Simulation summary

cubic Ca2NF (001) surface in Fd-3m, 9.9 Å film / PBEsol+D3(BJ) / calculated bandgap energy: 1.8 eV